Computed values

At the hybrid DFT (HSE06) level, zinc(II) oxide shows a least vertical distance from the electrons' band to the next, near its edge, in HSE06, up to 5 eV of 4.60 eV.